compound; space group; measured; functional; heat of formation [eV/atom]
Au1 Te3 Y4; Pm-3m, No. 221; -; r2SCAN+rVV10; -1.3
SrSbSe2F; P4/nmm; -; optB86b-vdW; -1.8
ordered MgTe0.25Se0.75; P-43m, No. 215; -; DFT (r2SCAN); -1.3
Mo1 O6 Ra3; Fm-3m, No. 225; -; DFT (r2SCAN); -2.6
Cl7 In3 Pb2; Cmc2_1, No. 36; -; DFT (r2SCAN); -1.1
Ga4SbAs3; P-43m; -; r2SCAN+rVV10; -0.4
Cr1 Cu1 O6 Te1; P4_2nm, No. 102; -; r2SCAN+U; -1.4
monoclinic Cu2SiS3; Cc, No. 9; -; hybrid DFT (HSE06); -0.6
Ag2 Ca1 S2; P4_12_12, No. 92; -; r2SCAN+rVV10; -1.0
BiSb2Te3; P-3m1; -; rev-vdW-DF2; -0.1
Hf5 Sb3 Zn1; P6_3/mcm, No. 193; -; r2SCAN+rVV10; -0.6
Nb2 Pt1 Te6; C2/m, No. 12; -; r2SCAN+D4; -0.5
Fe1 Li3 O12 V4; P1, No. 1; -; r2SCAN+U; -2.3
Mg2ZnP2; P3m1; -; DFT (r2SCAN); -0.6
Mo1 O7 Te2; P2_1/c, No. 14; -; r2SCAN+rVV10; -1.5
Co3 Si2 Zr1; C2/m, No. 12; -; DFT (r2SCAN); -0.6
Pb2 Te3; C2/c, No. 15; -; r2SCAN+rVV10; -0.3
Ba5 O6 Y1; C2/m, No. 12; -; DFT (r2SCAN); -2.9
Eu1 La1 Nb1 O6 Sr1; P-1, No. 2; -; DFT (r2SCAN); -3.3
O8 Sn1 Ti3; P2, No. 3; -; DFT (r2SCAN); -2.9
CdZnSn2Sb4; I-4; -; DFT (r2SCAN); -0.1
C2N2 (cyanogen); Pbca, No. 61; -; DFT (r2SCAN); 0.7
Al2SeS2; I41md; -; hybrid DFT (HSE06); -1.1
Ag2HgSnSe2S2; C2; -; DFT (r2SCAN); -0.3
Cd1 Mg1 S1 Se1; P3m1, No. 156; -; DFT (r2SCAN); -1.2
Ba1 Cu1 S3 Y1; Cmcm, No. 63; -; r2SCAN+rVV10; -2.0
Ir1 O1 Sc3; Cmcm, No. 63; -; DFT (r2SCAN); -1.8
Ca1 Pt3 Sc2; P4/mmm, No. 123; -; DFT (r2SCAN); -1.2
B2 Co1 Fe4 Si1; I4/mcm, No. 140; -; DFT (r2SCAN); -0.2
δ′-LiAl3; -; -; DFT (r2SCAN); -0.1
B4 Cr3; Immm, No. 71; formation enthalpy = -281.2 kJ/mol (orthorhombic, 298 K); DFT (PBEsol); -0.5
TlGeS; R-3m; -; vdW-DF3-opt2; -0.1